[PBEsol ΔSCF on r2SCAN+rVV10 geometries] pristine Mo(110), C atom (bonded to 3 H and C; C-C 1.53 Å) of intact adsorbed ZnEt2, coverage 0.89 per nm² (remark: not checked against measurements; at best metastable, as a reacted form is lower; a charge-transfer final state, so the main line may lie higher): binding-energy shift of the C 1s XPS peak, vacuum-referenced by adding the adsorbate-free surface's work function, relative to C attached to 3 H and one C in gas-phase ZnEt2 = -1.31 eV